CAM-B3LYP run on Ga3BN3P in No. 156 finished: theoretical largest E_g near the Fermi energy = 4.535 eV, theoretical gap between the highest occupied and lowest unoccupied levels = 4.535 eV
rVV10 run on Mo2ReSe6 in Cm finished: electronic density of states near the Fermi level (within about 0.2 eV) = 0.518 states/eV per atom